Computed values

Sc-Ni-Pd compound Sc9NiPd2 (Immm, No. 71)
functional: r2SCAN+rVV10
energy of formation: -0.38 eV/atom

La2TeSeS (P2/m, No. 10)
functional: PET-OMat-S+D3(BJ) (machine-learned potential)
energy of formation: -1.79 eV/atom

Ga4AlP4As (I-4m2, No. 119)
functional: MACE-MPA-0 (machine-learned potential)
energy of formation: -0.45 eV/atom

Sn3As2S6 (P-3)
functional: DFT (LDA)
energy of formation: -0.33 eV/atom

W-Ru compound W3Ru (Immm, No. 71)
functional: hybrid DFT (HSE06)
energy of formation: 0.16 eV/atom

Cu2Sn3 (P-3m1)
functional: hybrid DFT (HSE06)
energy of formation: 0.12 eV/atom

strontium silver phosphide (SrAg2P4) (I4/mmm, No. 139)
functional: DFT (PBEsol)
energy of formation: -0.24 eV/atom

strontium scandium indium oxide (Sr2ScIn3O8) (Cm, No. 8)
functional: DFT (PBEsol)
energy of formation: -2.35 eV/atom

SrIrO6I (P312, No. 149)
functional: BLYP
energy of formation: -1.12 eV/atom

ZrSn2S3Se3 (R3)
functional: DFT (r2SCAN)
remark: doubtful: it includes the strain energy of another functional's geometry
energy of formation: -0.80 eV/atom

W3TiCN3 (P4mm, No. 99)
functional: r2SCAN+SOC
remark: doubtful: it includes the strain energy of another functional's geometry
energy of formation: -0.41 eV/atom

Sc4Ru (I4/m)
functional: hybrid DFT (HSE06)
energy of formation: -0.38 eV/atom

cesium scandium manganese chloride (CsScMnCl6) (P312, No. 149)
functional: DFT (PBEsol)
energy of formation: -1.83 eV/atom

magnesium beryllium oxide (Mg3BeO4) (P6_3mc, No. 186)
functional: DFT (PBEsol)
energy of formation: -2.66 eV/atom

CsO4I (F-43m, No. 216)
functional: DFT (r2SCAN)
remark: doubtful: two programs disagree under PBEsol
energy of formation: -0.77 eV/atom

sodium zinc antimonide (F-43m, No. 216)
functional: MACE-MPA-0 (machine-learned potential)
energy of formation: -0.18 eV/atom

zirconium vanadium indium carbide (ZrV3In2C2) (P3m1, No. 156)
functional: hybrid DFT (HSE06)
remark: doubtful: it includes the strain energy of another functional's geometry
energy of formation: -0.50 eV/atom

BaLaZn2In2 (P-3m1)
functional: MACE-MPA-0 (machine-learned potential)
energy of formation: -0.44 eV/atom

Ba4Ra2As3I3 (P-1)
functional: hybrid DFT (HSE06)
energy of formation: -1.66 eV/atom

Fr2NbSeICl4 (I4mm, No. 107)
functional: DFT (PBEsol)
energy of formation: -1.49 eV/atom

BeCuAgSiS4 (I-4, No. 82)
functional: MACE-MPA-0 (machine-learned potential)
energy of formation: -0.52 eV/atom

ordered Al0.75Ga0.25 (Pm-3m, No. 221)
functional: optPBE-vdW
energy of formation: 0.04 eV/atom

Ir-Pt-Al compound Ir3PtAl4 (P4/mmm, No. 123)
functional: rVV10
remark: doubtful: it includes the strain energy of another functional's geometry
energy of formation: -0.88 eV/atom

Au2In2CuSb (R3m)
functional: DFT (PBEsol)
energy of formation: -0.05 eV/atom

InGaS2Te (Cc, No. 9)
functional: DFT (r2SCAN)
energy of formation: -0.69 eV/atom

Li2Ga2S2TeSe (C2, No. 5)
functional: r2SCAN-L
energy of formation: -0.99 eV/atom

LaAgSeTe (R-3m)
functional: hybrid DFT (HSE06)
energy of formation: -1.40 eV/atom

Pd-Cd compound Pd3Cd2 (I4/mmm, No. 139)
functional: optB88-vdW
remark: doubtful: it includes the strain energy of another functional's geometry
energy of formation: -0.33 eV/atom

neodymium copper phosphide (NdCuP2) (I-4m2, No. 119)
functional: PET-OMat-S (machine-learned potential)
energy of formation: -0.83 eV/atom

TiNbGaAl (Pmmm)
functional: RPA@r2SCAN
energy of formation: -0.42 eV/atom

Ca-Au compound CaAu5 (F-43m, No. 216)
functional: PET-MAD-S 1.6 (machine-learned potential)
energy of formation: -0.44 eV/atom

V-Pt-Al compound VPtAl2 (P4/mmm, No. 123)
functional: r2SCAN-L
energy of formation: -0.61 eV/atom